The (101) face of CuO (space group No. 131) (10.2 Å film) was studied in GGA-PBE, where its mean distance to the nearest neighbour equals 1.899 Å, its distance between the film's outermost nuclei equals 8.766 Å and its shortest distance between two atoms equals 1.846 Å.

A Sb atom occupying a Sn lattice site in SnTiS3Se (space group No. 156) (1 in 4) was studied in PET-OMAD-S+D3(BJ) (machine-learned potential), where its substitution energy equals 0.9 eV.